Calculated properties

According to r²SCAN, Rb2K2OBr2 (I4/mmm) has a formation energy from the elements of -1.7 eV atom⁻¹.
At the SevenNet-0 (machine-learned potential) level, MnNi3Ga2 (P-3m1) shows a formation energy from the elements of -0.3 eV atom⁻¹.
According to HSE, hafnium(IV) telluride (P6_3mc) (remark: doubtful: it includes the strain energy of another functional's geometry) has a formation energy from the elements of -1.0 eV atom⁻¹.
At the r²SCAN level, NaInRuH6 (P312) shows a formation energy from the elements of -0.1 eV atom⁻¹.
At the PET-OMat-S (machine-learned potential) level, LaPdP (I4_1md) shows a formation energy from the elements of -1.3 eV atom⁻¹.
At the rev-vdW-DF2 level, AlGaSb2O8 (P2) (remark: doubtful: it includes the strain energy of another functional's geometry) shows a formation energy from the elements of -2.0 eV atom⁻¹.
At the MACE-MPA-0 (machine-learned potential) level, BaCuNiGa (R3m) shows a formation energy from the elements of -0.2 eV atom⁻¹.
At the GGA-PBEsol level, NaSrP (P4/nmm) shows a formation energy from the elements of -0.6 eV atom⁻¹.
According to r²SCAN, Al2GeO5 (Cmcm) has a formation energy from the elements of -2.7 eV atom⁻¹.
At the LDA level, AgZnVO4 (I-4) shows a formation energy from the elements of -1.8 eV atom⁻¹.
At the GGA-PBEsol level, Sc3Au2Zn (P4/mmm) shows a formation energy from the elements of -0.7 eV atom⁻¹.
At the HSE06+D3(BJ) level, BiSb3Se6 (Cm) shows a formation energy from the elements of -0.3 eV atom⁻¹.
According to GGA-PBEsol, Sr3CaO4 (Pm-3m) has a formation energy from the elements of -2.8 eV atom⁻¹.
According to GGA-PBEsol, Ca4Ni (Pm-3m) has a formation energy from the elements of 0.0 eV atom⁻¹.
At the SevenNet-0 (machine-learned potential) level, Ba3As6N8O6 (P-3) shows a formation energy from the elements of -0.8 eV atom⁻¹.
At the BEEF-vdW level, ZrMoSe4 (P-6m2) shows a formation energy from the elements of -0.8 eV atom⁻¹.
According to optB88-vdW, CuAuCdGeTe4 (I-4) has a formation energy from the elements of 0.0 eV atom⁻¹.
At the LAK level, Hf2ZrTiN4 (Pmm2) (remark: doubtful: it includes the strain energy of another functional's geometry) shows a formation energy from the elements of -1.8 eV atom⁻¹.
According to GGA-PBEsol, Cu2NiGeS4 (I-4) has a formation energy from the elements of -0.4 eV atom⁻¹.
At the HSE level, TaRu (Pnma) (remark: doubtful: it includes the strain energy of another functional's geometry) shows a formation energy from the elements of -0.4 eV atom⁻¹.
According to rSCAN, Zr3In (P6_3/mmc) has a formation energy from the elements of -0.3 eV atom⁻¹.
According to GGA-PBEsol, ScZn2Ga (P4/mmm) has a formation energy from the elements of -0.4 eV atom⁻¹.
At the AM05 level, AgSn5 (Cmmm) shows a formation energy from the elements of 0.0 eV atom⁻¹.
According to GGA-PBEsol, TiNbC (I41md) has a formation energy from the elements of -0.6 eV atom⁻¹.
According to GGA-PBEsol, Sc6In2O (Fm-3m) has a formation energy from the elements of -1.0 eV atom⁻¹.
At the HSE level, Hg6SeTe5 (P-4m2) (remark: doubtful: it includes the strain energy of another functional's geometry) shows a formation energy from the elements of -0.3 eV atom⁻¹.
According to GGA-PBEsol, TlAlPAs (P-4m2) has a formation energy from the elements of -0.1 eV atom⁻¹.
At the r²SCAN level, Sc2NS (R-3m) shows a formation energy from the elements of -2.1 eV atom⁻¹.
According to HSE, YScAuAg (F-43m) (remark: doubtful: it includes the strain energy of another functional's geometry) has a formation energy from the elements of -0.6 eV atom⁻¹.
According to HSE, Li2HfZn3 (P4/mmm) has a formation energy from the elements of -0.1 eV atom⁻¹.
According to PET-OMAD-S (machine-learned potential), TiAgAl6 (P4/mmm) has a formation energy from the elements of -0.2 eV atom⁻¹.
According to r²SCAN, MgMoPd6 (P4/mmm) has a formation energy from the elements of -0.3 eV atom⁻¹.